First-principles data

## K14ZnGe16 [Pmn21]
r²SCAN results
mean atoms-in-molecules (AIM) charge on K: 0.76 e
mean atoms-in-molecules (AIM) charge on Zn: 0.09 e
mean atoms-in-molecules (AIM) charge on Ge: -0.67 e

## Zr8Pt3Ag [P4/mmm]
r²SCAN results
mean atoms-in-molecules (AIM) charge on Pt: -1.85 e
mean atoms-in-molecules (AIM) charge on Ag: -1.20 e

## GaPt$_4$La$_2$Si$_3$ [P$\bar{4}$m2, No. 115]
r²SCAN results
mean atoms-in-molecules (AIM) charge on La: 1.65 e
mean atoms-in-molecules (AIM) charge on Pt: -1.45 e
mean atoms-in-molecules (AIM) charge on Ga: 0.49 e
mean atoms-in-molecules (AIM) charge on Si: 0.67 e

## GaV$_3$N [Pm$\bar{3}$m, No. 221]
r²SCAN results
mean atoms-in-molecules (AIM) charge on V: 0.98 e
mean atoms-in-molecules (AIM) charge on Ga: -1.04 e
mean atoms-in-molecules (AIM) charge on N: -1.90 e

## Ta$_3$AsTe$_3$ [P6$_3$/m, No. 176]
r²SCAN results
mean atoms-in-molecules (AIM) charge on Ta: 1.12 e
mean atoms-in-molecules (AIM) charge on As: -1.31 e
mean atoms-in-molecules (AIM) charge on Te: -0.68 e

## RuTcTi$_2$ [Fm$\bar{3}$m, No. 225]
r²SCAN results
mean atoms-in-molecules (AIM) charge on Ti: 1.36 e
mean atoms-in-molecules (AIM) charge on Tc: -1.18 e
mean atoms-in-molecules (AIM) charge on Ru: -1.54 e

## BiAg$_4$Mg [F$\bar{4}$3m, No. 216]
r²SCAN results
mean atoms-in-molecules (AIM) charge on Mg: 1.49 e
mean atoms-in-molecules (AIM) charge on Ag: -0.32 e
mean atoms-in-molecules (AIM) charge on Bi: -0.22 e

## Sn$_5$Nb$_6$Er [R$\bar{3}$m, No. 166]
r²SCAN results
mean atoms-in-molecules (AIM) charge on Er: 1.53 e
mean atoms-in-molecules (AIM) charge on Nb: 0.46 e
mean atoms-in-molecules (AIM) charge on Sn: -0.86 e

## VOF$_2$ [Cc, No. 9]
r2SCAN+U results
mean atoms-in-molecules (AIM) charge on V: 2.29 e
mean atoms-in-molecules (AIM) charge on O: -0.88 e
mean atoms-in-molecules (AIM) charge on F: -0.71 e

## Sc$_7$NiI$_{12}$ [R$\bar{3}$, No. 148]
r2SCAN+rVV10 results
mean atoms-in-molecules (AIM) charge on Ni: -2.76 e
mean atoms-in-molecules (AIM) charge on Sc: 1.59 e
mean atoms-in-molecules (AIM) charge on I: -0.70 e

## CdPbSrCl$_6$ [P4$_2$nm, No. 102]
r2SCAN+rVV10 results
mean atoms-in-molecules (AIM) charge on Sr: 1.64 e
mean atoms-in-molecules (AIM) charge on Pb: 1.36 e
mean atoms-in-molecules (AIM) charge on Cd: 1.25 e
mean atoms-in-molecules (AIM) charge on Cl: -0.71 e

## HfCe$_2$Sr$_3$N$_6$ [C2/m, No. 12]
r²SCAN results
mean atoms-in-molecules (AIM) charge on Sr: 1.42 e
mean atoms-in-molecules (AIM) charge on Ce: 1.99 e
mean atoms-in-molecules (AIM) charge on Hf: 2.35 e
mean atoms-in-molecules (AIM) charge on N: -1.77 e

## Li2AlVO4 [P-1]
r2SCAN+U results
mean atoms-in-molecules (AIM) charge on Li: 0.90 e
mean atoms-in-molecules (AIM) charge on Al: 2.58 e
mean atoms-in-molecules (AIM) charge on V: 1.89 e
mean atoms-in-molecules (AIM) charge on O: -1.57 e

## W$_3$V$_5$O$_{20}$ [P1, No. 1]
r2SCAN+U results
mean atoms-in-molecules (AIM) charge on V: 2.25 e
mean atoms-in-molecules (AIM) charge on W: 3.19 e
mean atoms-in-molecules (AIM) charge on O: -1.04 e

## Y2NiPt3Al4 [P-4m2]
r²SCAN results
mean atoms-in-molecules (AIM) charge on Y: 1.81 e
mean atoms-in-molecules (AIM) charge on Ni: -1.07 e
mean atoms-in-molecules (AIM) charge on Pt: -3.24 e
mean atoms-in-molecules (AIM) charge on Al: 1.79 e

## Pt$_5$MgScSi$_2$ [P4/mmm, No. 123]
r²SCAN results
mean atoms-in-molecules (AIM) charge on Sc: 1.74 e
mean atoms-in-molecules (AIM) charge on Mg: 1.66 e
mean atoms-in-molecules (AIM) charge on Pt: -1.08 e
mean atoms-in-molecules (AIM) charge on Si: 0.99 e